DFT results

Sc4Pd4Cu4Ga2AlIn (I-42m) by GGA-PBEsol => volume 15.5 A^3/atom